TiN(111) capped by a complete NH layer occupying the next N layer's sites, reaction N-H* + Zr(NMe2)4 → N-Zr(NMe2)3* + HNMe2 (first ligand exchange), 0.93 nm² cell; r²SCAN+rVV10 (remark: crowded by its periodic images); Bader charge on the reacting H atom in the transition state 0.47 e; Bader charge on the reacting Zr atom in the transition state 2.43 e
pristine Ta(110) surface, reaction NH3 → NH2* + H* (dissociative adsorption), 1.23 nm² cell; r²SCAN+rVV10 (remark: this method missed its lab check on barriers); transition-state energy relative to the adsorbed state 0.61 eV; ΔETS with reactants at infinite separation as reference -0.63 eV; energy barrier of the reverse step 2.15 eV